Calculations on monoclinic RbLiPbO2 (C2/m, #12) with r²SCAN+rVV10 yield a theoretical SOC-corrected minimum direct gap of 2.86 eV.
Calculations on trigonal Pm6ZnSi2S14 (P3, #143) with r2SCAN yield a nearest-neighbour bond length d(Si–S) of 2.09 angstrom, a nearest-neighbour bond length d(Zn–S) of 2.53 angstrom and a nearest-neighbour bond length d(Pm–S) of 2.80 angstrom.
With r²SCAN+rVV10 shifted to the HSE06 gap, we obtain for monoclinic BiInBr6 (C2, #5) a refractive index n (λ → ∞) of 2.14, an electronic part of the relative permittivity (εel) of 4.57, an optical constant n at 589 nm of 2.24, a Δn(λ → ∞) of 0.051, a Δn(589 nm) of 0.059 and an Abbe number Vd of 15.
With r²SCAN+rVV10, we obtain for orthorhombic C6H14Cl4N4 (Pnnm, #58) a formation enthalpy of -0.41 eV atom⁻¹.